Simulation summary

formula & space group & case & theory & result \\
\hline
AgCo$_3$Ni$_4$ & P2/m, no. 10 & - & DFT (PBE) & density of states within about 0.2 eV of the Fermi level 1.300 states/eV per atom; spin polarisation near the Fermi level -76.33 %; largest spin moment on one atom 1.855 μB \\
CoNi$_2$Si$_6$ & Immm, no. 71 & uniaxially strained by +2% along [100] & DFT (PBEsol) & density of states within about 0.2 eV of the Fermi level 0.160 states/eV per atom \\
N$_2$TiZr & P4/mmm, no. 123 & - & DFT-LDA & density of states within about 0.2 eV of the Fermi level 0.392 states/eV per atom; mean Fermi velocity 7.708 10⁵ m/s; shear modulus (Hill average) 180.2 GPa; Young's modulus (Hill average) 447.1 GPa; elastic constant C11 521.2 GPa; elastic constant C12 225.5 GPa \\
AlLa$_3$N & Pm$\bar{3}$m, no. 221 & cell parameters taken from Er$_3$AlN & DFT (PBE) & density of states within about 0.2 eV of the Fermi level 0.457 states/eV per atom \\